* Mo (110), bare, C6H6 adsorbed, slab cell with a surface area of 1.12 nm²: rev-vdW-DF2//r2SCAN+rVV10 (remark: this method missed its lab check on desorption) molecular adsorption energy (negative if bound) -2.51 eV
* N occupying the oxygen site in amorphous 1:3:2 In-Ga-Zn oxide, O site, original bond lengths Ga–O 1.84 Å, Zn–O 1.98 Å, Ga–O 2.01 Å, Zn–O 2.16 Å, EF at the CBM, referenced to ½N₂ and ½O₂: DFT-HSE06 (remark: a learned potential made the glass; not checked against measurements, and a related check on crystals missed; a single hole may be bound too weakly; one site in one model) defect formation energy, q = 0 4.60 eV
* gas-phase dissociative electron attachment e⁻ + ZnEtBr → ZnEt⁻ + Br: ωB97M-V//ωB97X-D3(BJ) (remark: not checked against measurements) 0 K thermochemical threshold energy 3.25 eV
* HfSi [Pnma], (101) surface, outer planes as cut: Hf/Hf/HfSi/Si at depths of 0.0/0.4/1.5/1.9 Å, axes: 6.9 × 3.8 × 5.2 Å: r2SCAN+rVV10//rev-vdW-DF2 (remark: not checked against measurements) γ_surf (at mid-range chemical potentials) 3.13 J/m²
* β-Si₃N₄(0001) with 6.0 × 10¹⁴ OH/cm² and 6.0 × 10¹⁴ NH/cm², etch step (*N)2(*NH)Si(OH) + HF(g) → (*N)(*NH)SiF(OH) + *NH (HF breaking the Si-N back bond (to *N)), 1.50 nm² slab model: rev-vdW-DF2//r2SCAN+rVV10 (remark: r2SCAN+rVV10 missed its lab check on barriers; the surface is metastable, as it has a lower form) Ea (from the adsorbed state) 1.17 eV, ΔETS vs. isolated reactants 0.69 eV, ΔE‡_rev 0.62 eV
* monoclinic hafnia, N dopant on an O site, threefold-coordinated O site, -1 charge state, free-carrier scattering neglected, defect concentration 1×10²⁰ cm⁻³: r2SCAN + T-matrix and Boltzmann transport (remark: this method missed its lab check on dopants that give free carriers; the host's anharmonic force constants fit less well than usual) average mass-only phonon-defect scattering rate at 1.5 THz 0.00015 ns⁻¹, average mass-only phonon-defect scattering rate at 2 THz 0.00045 ns⁻¹, average mass-only phonon-defect scattering rate at 3 THz 0.0024 ns⁻¹, average mass-only phonon-defect scattering rate at 4 THz 0.016 ns⁻¹, average mass-only phonon-defect scattering rate at 6 THz 0.28 ns⁻¹, average mass-only phonon-defect scattering rate at 8 THz 5.3 ns⁻¹
* gaseous BiCl, name: bismuth monochloride: binary-encounter-Bethe (BEB) theory on Hartree-Fock orbitals with an ωB97M-V threshold (remark: not checked against measurements) electron-impact ionization rate constant (Maxwellian EEDF, Te = 2 eV) 7.2e-16 m³/s, electron-impact ionization rate constant (Maxwellian EEDF, Te = 3 eV) 4.2e-15 m³/s, electron-impact ionization rate constant (Maxwellian EEDF, Te = 5 eV) 2e-14 m³/s, electron-impact ionization rate constant (Maxwellian EEDF, Te = 10 eV) 8e-14 m³/s
* amorphous Al2O3 with 7.2 OH per nm², surface O atom (bonded to 3 Al; 3.3 Å below the adsorbate-free surface's top heavy atom) beside intact adsorbed CF2, coverage 0.90 per nm²: HSE06 ΔSCF on r2SCAN+rVV10 geometries (remark: its lab check passed, but had no case like this; one small patch, and a learned potential made the glass; the surface is metastable, as it has a lower form; at best metastable, as a reacted form is lower; a bond of the surface opens) O 1s core ionization energy (relative to the vacuum level of the surface with no adsorbate, calibrated using one experimental peak) 536.92 eV, EB(O 1s) − EB(substrate O 1s) 0.93 eV
* bimolecular gas-phase exchange SnCl₂ + Si₂H₆ → SnHCl + SiH₃SiH₂Cl: PBE0-D3(BJ)//ωB97X-D3(BJ) (remark: not checked against measurements; the saddle lies below the separated products) enthalpy of the singlet transition state relative to the separated reactants at 298 K 60.0 kJ mol⁻¹
* thermal ALD of RhSi on silicon-terminated RhSi(011) (MnP structure type, b < a < c) with RhH(PF₃)₄ as the precursor followed by Si₂H₆ as the co-reactant, doses: 10 Pa for 2 s then 100 Pa for 10 s, with 5 s purges: a mean-field microkinetic model on r2SCAN+rVV10//rev-vdW-DF2 (worse than guessing on published processes) (remark: this model missed its lab check; growth from the precursor alone may be false; no growth of RhSi, with solid SiP favoured; that may be false, as this functional puts deposition too far uphill) net Rh GPC at 100 °C 0.00 atoms/nm², net Si GPC at 100 °C 0.00 atoms/nm², net Rh GPC at 200 °C 0.00 atoms/nm², net Si GPC at 200 °C 0.00 atoms/nm²
* alpha-cristobalite SiO₂ (101) surface, single silanol coverage 4.9 /nm², reaction O-H* + InMe3 → O-InMe2* + CH4 (first ligand exchange), lateral cell area of 1.63 nm²: transition-state theory on r2SCAN+rVV10 (remark: this method missed its lab check on barriers) log10 of the reaction rate per free site in s⁻¹ from the gas at 1 Torr and 100 °C 4.4, log10 of the reaction rate per free site in s⁻¹ from the gas at 1 Torr and 200 °C 3.4, log10 of the reaction rate per free site in s⁻¹ from the gas at 1 Torr and 300 °C 2.8, log10 of the reaction rate per free site in s⁻¹ from the gas at 1 Torr and 400 °C 2.4, log10 of the rate coefficient in s⁻¹ for crossing the barrier out of the adsorbed state at 100 °C 5.9, log10 of the rate coefficient in s⁻¹ for crossing the barrier out of the adsorbed state at 200 °C 7.2
* conversion of adsorbed WHO₂Cl and adsorbed hydrogen into adsorbed WO₂Cl and adsorbed H₂ on W(110): rev-vdW-DF2 (remark: this method missed its lab check; probably too high; only an estimate, as no saddle converged) ΔE‡ from the separately adsorbed reactants 1.61 eV
* reaction Ru(hfac)2(CO)2* + O* → Ru(hfac)(CO)2* + CF3C(O)2CHC(CF3)O* on Ru(0001), hfac: hexafluoroacetylacetonate: RPBE//rev-vdW-DF2 (remark: this method puts whole depositions too far uphill) reaction energy for separately adsorbed reactants and products -0.46 eV
* O on Se's site beside O on Se's site in the same plane in free-standing monolayer 2H-WSe2: DFT-HSE06 (remark: not checked against measurements) neutral defect formation energy referenced to O₂ gas and solid Se -2.67 eV
* gaseous GaHCl⁻, singlet, anion of: chlorohydridogallium: ωB97X-D3(BJ) Ga Hirshfeld charge -0.23 e, H Hirshfeld charge -0.27 e, Cl Hirshfeld charge -0.50 e
* formation of [MoO₃(C₂H₄NO₂)(C₂H₅NO₂)]⁻ and H₂O from [MoO₃(C₂H₄NO₂)(H₂O)]⁻ and C₂H₅NO₂ in aqueous media, ligand, in any protonation state: glycinate: ωB97M-V/SMD//B3LYP-D4 with 12 explicit outer waters (remark: not checked against measurements, and ωB97M-V/SMD's mean absolute error on binding constants is 1.8 log units) common logarithm of the reaction equilibrium constant at 25 °C 0.4, standard Gibbs free energy of reaction at 25 °C -2.3 kJ mol⁻¹
* (100)-(2×1) Si₀.₅Ge₀.₅ with one H on each dimer atom, etch step H(g) → H (on the site's own Si), with the surface's Ge-Si parted (the first reaction of H• near the Si-Ge dimer bond of (*Ge)2(*GeH)SiH), bonded neighbors of one Si in the initial state: H (1.49 Å), Ge (2.38 Å), Ge (2.39 Å), Ge (2.44 Å), lateral cell area 1.22 nm²: r2SCAN+rVV10 (remark: one random arrangement of the alloy) ZPVE correction to ΔE_rxn (product relative to separated reactants) 0.20 eV
* TiN(100) (clean surface), reaction [C5H4N]* + Ru(PhEt)(Et-chd) → [C5H4N]Ru(PhEt)* + Et-chd (Ru(PhEt)(Et-chd) = (1-ethyl-1,4-cyclohexadiene)(ethylbenzene)ruthenium) at a full inhibitor layer of pyridine (bound by pyridine → C5H4N* + ½ H2; 4.5 per nm²), slab cell with a surface area of 1.78 nm²: rev-vdW-DF2//r2SCAN+rVV10 (remark: not checked against measurements; from a constrained structure, not a true saddle; its electronic state is in doubt) activation barrier relative to the adsorbed state 6.25 eV
* zircon-type hafnium orthosilicate, Ru dopant on a Hf site: DFT-r2SCAN (remark: this charge state isn't settled) d_min(Ru–O), q = 0 2.04 Å, displacement of Ru from the lattice site in charge state 0 0.03 Å, d_min(Ru–O), q = -2 2.11 Å, displacement of Ru from the lattice site in charge state -2 0.49 Å
* gas-phase reaction MoO2F2 → MoOF2 + O: a collision-limit estimate on PBE0-D3(BJ) (remark: not checked against measurements) upper-limit estimate of log10(k∞ / s⁻¹) at T = 200 °C -47.8, upper-limit estimate of log10(k∞ / s⁻¹) at T = 300 °C -36.3, upper-limit estimate of log10(k∞ / s⁻¹) at T = 400 °C -28.2
* am-InGaZnO₄, O atom (of a hydroxyl; neighbours Zn at 1.91 Å (which has 4 O), Ga at 2.13 Å (5 O), In at 2.31 Å (6 O); H at 0.979 Å; 0.98 Å from the defect) at interstitial H (charge +1; as a hydroxyl; nearest metals Zn at 2.2 Å, In at 2.5 Å, In at 2.6 Å, Ga at 2.6 Å and In at 2.7 Å): DFT-r2SCAN (remark: not checked against measurements; a learned potential made the glass; without the cell's charged background, about 0.2 eV higher per unit of positive charge; with the core hole its sign may differ) initial-state ΔBE(O 1s) vs. the O mean in the defect-free film 1.25 eV, initial-state O 1s core-level binding energy shift relative to the same atom in the defect-free structure 1.98 eV
* gaseous MoH2F4, name: tetrafluorodihydridomolybdenum: PBE0-D3(BJ)//ωB97X-D3(BJ) (remark: not checked against measurements) vertical ionization potential 11.83 eV, IP_ad (cation rearranges during geometry optimization) 8.24 eV, electron affinity (vertical) 2.73 eV, adiabatic EA 3.28 eV, vertical photodetachment energy of the anion 3.84 eV
* t-HfO₂:La (P42/nmc) with 12.5% La on the cation sublattice and 3.12% charge-compensating V_O on the O sublattice, film constrained in plane to the (001) net of the polar phase, biaxially strained by -2%, own lowest-energy orientation, alloy modeled by one Hf₂₈La₄O₆₂ SQS: r2SCAN+rVV10 (remark: this method missed its lab check; the tetragonal cell is distorted, and is tetragonal only on average) mean static dielectric constant at fixed strain 29.2, static ε33^S/ε0 (axis 3 along both the film normal and the fourfold axis) 22.5, lowest principal static dielectric constant at constant strain 21.5, middle eigenvalue of the static dielectric tensor at fixed strain 25.8, largest principal static relative permittivity ε^S 40.2
* amorphous phase of In-Ga-Zn-O with 1:1:4 cation stoichiometry, In atom (neighbours O at 2.08, 2.14, 2.14, 2.15 and 2.21 Å; nearest metal Zn at 3.12 Å; 4.02 Å from the defect) at an O vacancy (charge +1; the missing O was bonded to 1 Ga and 3 Zn; nearest metals Ga at 1.7 Å, Zn at 1.7 Å, Zn at 2.2 Å, Zn at 2.6 Å and Zn at 2.9 Å): HSE06 on r2SCAN geometries (remark: a learned potential made the glass; this form is never the stable one in HSE06) Ns↑ − Ns↓ in the atom's PAW sphere -0.001 electrons, np↑ − np↓ within the atomic PAW sphere -0.001 electrons, d-projected spin population within the atomic PAW sphere 0.001 electrons
* CoSi₂(110), Co/Si-terminated: cyclo[CH(SiH₂)CHCHCHCH]* → cyclo[CH(SiH)CHCHCHCH]* + H*: RPBE//rev-vdW-DF2 (remark: the saddle has no imaginary mode on a rigid slab) activation barrier relative to the adsorbed reactant 0.41 eV
* tetragonal SnO₂ (P42/mnm) doped with 5.7×10²⁰ cm⁻³ Zr (2.08% of the Sn sites), periodically repeated neutral dopants, lattice constants fixed at the undoped r2SCAN values, no SOC: DFT-r2SCAN (remark: the same calculation in HSE06 missed its lab check) computed change in the gap between the host-like VBM and CBM on doping 0.093 eV
* amorphous phase of In-Ga-Zn-O with 1:3:6 cation stoichiometry, O atom (bonded to 1 Ga and 2 Zn; to 2 Ga and 2 Zn without the defect; 1.87 Å from the defect) at interstitial H (charge -1; as a hydroxyl; nearest metals Ga at 2.3 Å, Zn at 2.4 Å, Zn at 2.5 Å, Zn at 2.6 Å and Zn at 2.6 Å): DFT-r2SCAN (remark: such values missed their lab check; a learned potential made the glass; metals trap two of the electrons, and in HSE06 such forms are almost never as stable as charge +1; includes a lasting rearrangement of the glass) ¹⁷O quadrupolar coupling constant C_Q 4.68 MHz, electric-field-gradient (EFG) asymmetry η 0.47
* vacancy-compensated Be-doped wurtzite Al₀.₆₇Sc₀.₃₃N (Be on 12.5% of cation sites, vacancies on 4.17% of N sites), no applied stress, one quasirandom Al₂₆Sc₁₆Be₆N₄₆ supercell, lowest-energy route found for polarity inversion of 48 f.u., path unconstrained: r2SCAN+rVV10 VTS per cation 22.59 Å^3, c/a at the transition state 1.483, computed band gap Eg (at the transition state) 1.42 eV
* isolated Mo adatom on the bare GaAs(110) surface: DFT-PBEsol (remark: the same calculation in r2SCAN+rVV10 missed its lab check on metal adatoms; a lower site may have been missed; it lies within the top layers, so is no ordinary adatom; functionals disagree on its spin) adsorption energy referenced to the isolated gas-phase atom (negative if bound) -3.805 eV
* Pd3 Ti2 [Cmcm], DFT structure at the r2SCAN level, a axis longest and c shortest: DFT-PBEsol ρλ along the a axis at constant λ 20.8 ×10⁻¹⁶ Ω m², b-axis ρ₀λ figure of merit in the constant-mean-free-path approximation 16.0 ×10⁻¹⁶ Ω m², product of bulk resistivity and electron mean free path for current along c, with constant mean free path 13.9 ×10⁻¹⁶ Ω m², resistivity × mean free path (constant MFP, based on direction-averaged conductivity) 16.4 ×10⁻¹⁶ Ω m²
* aqueous-phase Si(OH)₃-CH₂Si(OH)₃, bond at the dash intact, prior to any attack: ωB97M-V/SMD//B3LYP-D4 Wiberg index of the scissile Si–C bond to the leaving group 0.76, IAO partial charge of the central Si 1.86 e, leaving-carbon IAO charge -1.21 e, HOMO energy -10.774 eV, lowest unoccupied molecular orbital (LUMO) energy (state may be diffuse) 0.570 eV
* amorphous In-Ga-Zn oxide (In:Ga:Zn = 10:1:1), O atom (bonded to 4 In; 3.41 Å from the defect) at an O vacancy holding one H (charge -1; as H on metal; the missing O was bonded to 3 In; nearest metals In at 2.1 Å, In at 2.2 Å, In at 2.3 Å, In at 2.6 Å and In at 3.6 Å): DFT-r2SCAN (remark: not checked against measurements; a learned potential made the glass; it may ionize in a larger cell; metals trap two of the electrons, and in HSE06 such forms are almost never as stable as charge +1; without the cell's charged background, about 0.2 eV higher per unit of positive charge; with the core hole its sign may differ) initial-state ΔBE(O 1s) vs. the O mean in the defect-free film -0.11 eV, initial-state O 1s core-level binding energy shift relative to the same atom in the defect-free structure 0.11 eV